Compound	Case	Method	Shortest bond from adsorbate F to surface Zr [Å]	Shortest bond from adsorbate Ta to surface O [Å]	Largest change in Ta-F bond length on adsorption [Å]
TaF₅ adsorbed on the clean m-ZrO₂(1̄11) surface	undissociated, 0.75 molecules/nm²	r²SCAN+rVV10	2.19	1.90	0.220